Computed values

When bis(cyclopentadienyl)ruthenium adsorbed on HfO2(-111) (monoclinic, hydroxylated, terminal OH 2.3/nm², bridging OH 2.3/nm²) (in-plane cell area 1.31 nm²) is calculated with transition-state theory on ωB97M-V//r2SCAN+rVV10 (remark: not checked against measurements; the reference surface relaxed to a lower form), the Arrhenius activation energy Ea,des for desorption of the intact molecule, T = 250 °C is 0.80 eV, the log10 of the rate coefficient for molecular desorption in s⁻¹ at 150 °C is 6.8, the log10 of the rate coefficient for molecular desorption in s⁻¹ at 250 °C is 8.6, the log10 of the rate coefficient for molecular desorption in s⁻¹ at 350 °C is 9.9 and the log10 of the rate coefficient for molecular desorption in s⁻¹ at 450 °C is 10.7.